Calculated properties

According to PET-OMAD-S (machine-learned potential), AlB4N5 (I-4m2) (-2.25% biaxial strain in the (001) plane) has an E_strained − E_unstrained of 14.93 meV atom⁻¹ and an average in-plane stress (tensile positive) of -16.63 GPa.
At the PBEsol level, AlCaCd3 (I4mm) (pressure: 2 GPa) (remark: without LO-TO splitting) shows a maximum zone-center phonon frequency (no LO-TO splitting) of 313 cm-1.